monoclinic BeCu7Ge [#8], (100) surface plane by r²SCAN => specific surface energy 1.38 J m-2